Mg5OSe4 (I-4m2) | r²SCAN | direction-averaged hole mass m_h (harmonic mean) 1.526 m0
KLaTl2I6 (R3, rhombohedral) | SCAN | direction-averaged hole mass m_h (harmonic mean) 1.293 m0
SrMgO2 (P4/nmm, tetragonal) | r²SCAN (remark: doubtful) | direction-averaged hole mass m_h (harmonic mean) 1.499 m0
NaZnP (P63/mmc) | TASK | direction-averaged hole mass m_h (harmonic mean) 0.268 m0
K2GeClBr3 (Immm, orthorhombic) | r²SCAN | direction-averaged hole mass m_h (harmonic mean) 0.157 m0
GaVO4 (P2/c) | PBEsol+U (remark: doubtful) | direction-averaged hole mass m_h (harmonic mean) 1.120 m0
NaIrSe2 (R-3m, rhombohedral) | r²SCAN | direction-averaged hole mass m_h (harmonic mean) 0.984 m0
Zn2SnGeN4 (Pc, monoclinic) | r²SCAN | direction-averaged hole mass m_h (harmonic mean) 0.429 m0 | Γ-point frequency of the computational cell's topmost phonon branch 731.6 1/cm | ΔE_mix vs. Pna21 ZnGeN2 and Pna21 ZnSnN2 4.615 meV atom⁻¹
BiAlF6 (R-3, rhombohedral) | r²SCAN (remark: doubtful) | direction-averaged hole mass m_h (harmonic mean) 7.361 m0
Cd2ZrO4 (Pbam, orthorhombic) | LDA (remark: doubtful) | direction-averaged hole mass m_h (harmonic mean) 1.200 m0
SnGe8Si3 (Pmm2, orthorhombic) | r²SCAN | direction-averaged hole mass m_h (harmonic mean) 0.102 m0
SnSiS2Se2 (C2) | SCAN+rVV10 | direction-averaged hole mass m_h (harmonic mean) 0.668 m0
K2CdPbO4 (I-42m, tetragonal) | TASK (remark: doubtful) | direction-averaged hole mass m_h (harmonic mean) 2.958 m0
TlInCd2F4Cl2 (I4mm) | rVV10 | direction-averaged hole mass m_h (harmonic mean) 0.870 m0 | G_H 9.65 GPa | VRH Young's modulus 26.69 GPa | Γ-point frequency of the computational cell's topmost phonon branch 401.2 1/cm | ΔE_mix vs. P4mm TlCdF2Cl and P4mm InCdF2Cl 0.084 meV atom⁻¹ | Poisson's ratio (Hill) 0.383
EuY2O4I (P4/mmm, tetragonal) | LDA+U+SOC | direction-averaged hole mass m_h (harmonic mean) 1.250 m0 | largest local spin magnetic moment μ_spin 5.894 Bohr magnetons | maximum absolute local orbital moment 1.592 Bohr magnetons
GaBNP (P3m1, trigonal), ε_biax = -3.6% in the (0001) plane | LAK | direction-averaged hole mass m_h (harmonic mean) 0.374 m0 | E_strain 45.00 meV atom⁻¹ | ⟨σ_∥⟩ (tension positive) -17.71 GPa
In2PbI6 (R3, rhombohedral) | r²SCAN (remark: doubtful) | direction-averaged hole mass m_h (harmonic mean) 2.854 m0
K2InBiBr6 (R3, rhombohedral) | PBEsol | direction-averaged hole mass m_h (harmonic mean) 0.258 m0 | G_H 4.70 GPa | VRH Young's modulus 12.84 GPa | C11 23.32 GPa | C12 14.85 GPa | C13 13.46 GPa
CsKPdI4 (Pmmm) | TM (remark: doubtful) | direction-averaged hole mass m_h (harmonic mean) 0.844 m0
Cs2TlInCl4 (P2/m, monoclinic) | PBEsol (remark: doubtful) | direction-averaged hole mass m_h (harmonic mean) 1.383 m0
Mg3Zn2O5 (R-3m) | PBEsol | direction-averaged hole mass m_h (harmonic mean) 1.088 m0 | G_H 92.37 GPa | VRH Young's modulus 234.7 GPa | C11 315.8 GPa | C12 103.4 GPa
C2BiSbO6 (R3m) | r2SCAN+D3(BJ) (remark: doubtful) | direction-averaged hole mass m_h (harmonic mean) 0.598 m0
Au4Se4IBr3 (P1) | PBEsol (remark: doubtful) | direction-averaged hole mass m_h (harmonic mean) 1.254 m0
ordered Sr0.75Ca0.25O (Cmmm, orthorhombic) | HSE06 | direction-averaged hole mass m_h (harmonic mean) 0.863 m0